PBEsol gives ordered CdHg2SnTe3.5S0.5 in I4/mmm (remark: doubtful: the cell and its end members may not have kept one structure) a CdSnHg2Te4–CdSnHg2S4 mixing energy (P4/mmm endmembers as reference) of 21.07 meV atom⁻¹.